Simulation summary

fluorinated wurtzite ZnO(10-10), with 11.9 F per nm², surface O atom (bonded to 4 Zn; 1.7 Å below the adsorbate-free surface's top heavy atom) beside reacted HBr (split into Br (on Zn) and H (on O)), coverage 0.75 per nm² / r2SCAN+rVV10 (remark: the surface is metastable, as it has a lower form; other products may be lower) / smallest bonded O–Zn distance 1.90 Å / largest bonded O–Zn distance 2.15 Å